Calculated properties

monoclinic Ge2Sn2S3Se in Pm, No. 6 (at 6 gigapascals) was studied in GGA-PBEsol, where its lattice constant a equals 6.633 Å, its lattice constant b equals 3.835 Å, its lattice constant c equals 6.744 Å, its density equals 5.719 g/cm³, its mean distance to the nearest neighbour equals 2.646 Å and its shortest distance from S to its first shell of neighbours equals 2.554 Å.

Within r²SCAN, GaAlP2 in Cm (+1.2% uniaxial strain along [010]) is found to have a lattice constant a of 14.30 Å, a lattice constant b of 3.900 Å, a lattice constant c of 9.178 Å, a density of 3.212 g/cm³, a mean distance to the nearest neighbour of 2.364 Å and a shortest distance from Al to its first shell of neighbours of 2.360 Å.

monoclinic Ti3O5 in C2/m, No. 12 was studied in r²SCAN, where its lattice constant a equals 9.741 Å, its lattice constant b equals 3.831 Å, its lattice constant c equals 9.324 Å, its density equals 4.269 g/cm³, its mean distance to the nearest neighbour equals 1.941 Å and its β of the conventional cell equals 91.23 °. In the lab, it shows a = 9.75, c = 9.44 Å (on the paper's own axes) and a density of 4.24 g/cm³ (monoclinic, theoretical density).

monoclinic TiVO4 in Pc, No. 7 (+0.75% (001) biaxial strain) was studied in GGA-PBE, where its lattice constant a equals 5.534 Å, its lattice constant b equals 4.645 Å, its lattice constant c equals 5.441 Å, its density equals 4.272 g/cm³, its mean distance to the nearest neighbour equals 1.851 Å and its shortest distance from V to its first shell of neighbours equals 1.840 Å.

YSc2N3 in P-3m1 was studied in GGA-PBEsol, where its lattice constant a equals 3.256 Å, its lattice constant c equals 7.974 Å, its density equals 5.008 g/cm³, its mean distance to the nearest neighbour equals 2.287 Å, its shortest distance from Y to its first shell of neighbours equals 2.366 Å and its longest distance from Y to its first shell of neighbours equals 2.366 Å.

rhombohedral Mo4Te3 in R-3m, No. 166 (-0.8% (0001) biaxial strain) was studied in GGA-PBE, where its lattice constant a equals 3.281 Å, its lattice constant c equals 44.67 Å, its density equals 9.172 g/cm³, its mean distance to the nearest neighbour equals 2.670 Å, its shortest distance from Te to its first shell of neighbours equals 2.721 Å and its longest distance from Te to its first shell of neighbours equals 3.281 Å.

Within GGA-PBEsol, face-centered cubic Al is found to have a lattice constant a of 4.016 Å, a density of 2.768 g/cm³ and a mean distance to the nearest neighbour of 2.839 Å. Experimentally, it has a = 4.04 Å and a density of 2.7 g/cm³ (fcc).

BaCaFe4O7 in Cc was studied in PBE+U, where its lattice constant a equals 6.559 Å, its lattice constant b equals 10.99 Å, its lattice constant c equals 10.48 Å and its β of the conventional cell equals 90.40 °.

Within GGA-PBE, orthorhombic Y2CuMn3Ge4 in Pmm2, No. 25 is found to have a lattice constant a of 3.978 Å, a lattice constant b of 4.003 Å and a lattice constant c of 10.74 Å.

Ce3ZrO8 in C2/c (+3.6% biaxial strain in the (010) plane) was studied in GGA-PBEsol, where its lattice constant a equals 11.02 Å, its lattice constant b equals 10.52 Å, its lattice constant c equals 5.537 Å, its density equals 6.620 g/cm³, its mean distance to the nearest neighbour equals 2.188 Å and its shortest distance from O to its first shell of neighbours equals 2.073 Å.

Within GGA-PBE, CaLaAlO4 in I4mm (+3% biaxial strain in the (110) plane) is found to have a lattice constant a of 3.757 Å, a lattice constant c of 12.74 Å, a density of 4.990 g/cm³, a mean distance to the nearest neighbour of 2.108 Å, a shortest distance from O to its first shell of neighbours of 1.890 Å and a longest distance from O to its first shell of neighbours of 2.381 Å.

Within GGA-PBE, Al4AsPSb2 in Pm (at 3 GPa) is found to have a lattice constant a of 5.797 Å, a lattice constant b of 4.123 Å, a lattice constant c of 8.279 Å, a density of 3.837 g/cm³, a mean distance to the nearest neighbour of 2.455 Å and a shortest distance from As to its first shell of neighbours of 2.443 Å.